First-principles data

- HfTi<sub>3</sub>Al<sub>2</sub>C<sub>2</sub> in P3m1, neutral vacancy on the Ti sublattice (site 1 of 3), 32-atom host supercell: HSE06 density of states N(E) averaged over approximately E<sub>F</sub> ± 0.4 eV 0.412 states/eV per atom
- Hf5Si4 in P63/mcm, As substituting for Si (8-fold site), 12.5% As: PBEsol density of states N(E) averaged over approximately E<sub>F</sub> ± 0.4 eV 0.389 states/eV per atom
- Cs<sub>2</sub>OsCl<sub>6</sub> in Fm-3m: vdW-DF2 density of states N(E) averaged over approximately E<sub>F</sub> ± 0.4 eV 0.467 states/eV per atom, spin polarization P close to the Fermi level -88.22 %, max. atomic spin moment m<sub>s</sub> 1.383 μB
- GeS<sub>2</sub> in P4<sub>2</sub>/nmc, Ru incorporated on the Ge sublattice, 1 in every 8 substituted: LDA (remark: doubtful: it includes the strain energy of another functional's geometry) energy of substitution 1.51 eV
- Cr<sub>4</sub>Ru, (100)-oriented film, slab thickness ca. 10 Å, Miller indices {210} referred to the underlying cubic lattice: HSE06 E<sub>vac</sub> − E<sub>F</sub> 4.28 eV
- Pd<sub>3</sub>In in Pm-3m, Sn incorporated on the In sublattice, 1 in every 8 substituted: LDA density of states N(E) averaged over approximately E<sub>F</sub> ± 0.4 eV 0.756 states/eV per atom
- Cu<sub>2</sub>AlTeSe<sub>2</sub> in Cmc2<sub>1</sub>: vdW-DF2 density of states N(E) averaged over approximately E<sub>F</sub> ± 0.4 eV 0.550 states/eV per atom
- CaTi<sub>2</sub>Ga<sub>4</sub> in I4/mmm: HSE06 density of states N(E) averaged over approximately E<sub>F</sub> ± 0.4 eV 0.561 states/eV per atom